Calculated properties

At the DFT-r2SCAN level, C on O's site next to Lu on Hf's site in monoclinic HfO2 (space group P21/c) (in its lowest form at each charge) (remark: its two charges lie on unlike sites or axes; not checked against measurements) shows a transition level above valence band (+3/+2) of 1.79 eV, a pressure coefficient of the transition level's height above the valence band (+3/+2) of -42 meV/GPa and a pressure coefficient of the transition level's depth below the conduction band (+3/+2) of 47 meV/GPa. According to G0W0@r2SCAN + r2SCAN relaxation energies, palladium in an interstitial position (Pd_i) in YAG (Al5Y3O12) (remark: a lower state may be missing; less sure for a partly filled d or f shell; the host's gap may be too narrow; not converged with the cell's size; not checked against measurements) has a transition level above valence band (+2/+1) of 2.96 eV and a transition level above valence band (+1/0) of 3.81 eV. At the DD-r2SCAN level, carbon substituting for oxygen complexed with hafnium substituting for aluminum (C_O–Hf_Al) in alpha-Al2O3 (space group R-3c) (charge-state-specific ground-state geometry) (remark: not checked against measurements) shows a transition level above valence band (+1/0) of 3.81 eV, a pressure coefficient of the transition level's height above the valence band (+1/0) of 3 meV/GPa and a pressure coefficient of the transition level's depth below the conduction band (+1/0) of 47 meV/GPa. According to DFT-HSE06, strontium substituting for niobium (Sr_Nb) in ferroelectric NbLiO3 (remark: the host's gap is unsure) has a transition level above valence band (+3/+1) of 1.54 eV, a transition level below conduction band (+3/+1) of 3.59 eV, a transition level above valence band (+1/-1) of 1.81 eV, a transition level below conduction band (+1/-1) of 3.32 eV, a transition level above valence band (-1/-3) of 2.04 eV and a transition level below conduction band (-1/-3) of 3.09 eV. According to DFT-HSE06, an oxygen vacancy defect (Vac_O) in fluorite CeO2 (total spin moment of 0 μB in the +2 charge state and 1 μB in the +1 charge state) has a transition level above valence band (+2/+1) of 2.94 eV and a transition level below conduction band (+2/+1) of 0.69 eV. According to r2SCAN with HSE06 band edges, interstitial Pd in InAl7N8 (space group Cm) (an ordered alloy) (remark: a lower state may be missing; less sure for a partly filled d or f shell; a charge may not be stable; an unsure finite-size correction; the host's gap may be too narrow) has a transition level above valence band (+4/+3) of 0.01 eV and a transition level below conduction band (+4/+3) of 4.52 eV. At the DFT-r2SCAN level, nitrogen substituting for oxygen complexed with tungsten substituting for hafnium (N_O–W_Hf) in ZrHfO4 (space group Pc) (ordered phase of the alloy, minimum-energy defect configuration at each q) (remark: its two charges lie on unlike sites or axes; not checked against measurements) shows a transition level above valence band (0/-1) of 3.38 eV, a pressure coefficient of the transition level's height above the valence band (0/-1) of -9 meV/GPa and a pressure coefficient of the transition level's depth below the conduction band (0/-1) of 22 meV/GPa. At the DFT-r2SCAN level, copper substituting for silicon (Cu_Si) in 3C-SiC (space group F-43m) (total spin moment of 2 μB in the -1 charge state and 1 μB in the -2 charge state) (remark: the spin is unsure; this method missed its lab check) shows a transition level above valence band (-1/-2) of 1.68 eV and a transition level below conduction band (-1/-2) of 0.04 eV.